Fe adatom on Nb(110)
functional: RPBE
remark: the same calculation in r2SCAN+rVV10 missed its lab check on metal adatoms; functionals disagree on its spin
adsorption energy from the free atom (negative if bound): -3.506 eV